Computed values

TlAlSe₂ [I4/mcm]; r2SCAN+rVV10; enthalpy of formation: -0.9 eV atom⁻¹
BiOF [P3121]; DFT (PBE); crystallographic density Dx: 8.24 g/cm3; energy above the lowest-energy combination of other phases: 142 meV per atom; cohesive energy per atom: 3.93 eV atom⁻¹ [observed: BiOF (zavaritskite, P4/nmm): density = 9.21 g/cm³ (from X-ray cell)]
TlCrCl3 [C2/c]; r2SCAN+U+rVV10; V/N: 25 Å^3/atom
RbNdRu₄P₄ [C2/m]; DFT (r2SCAN); V/N: 19 Å^3/atom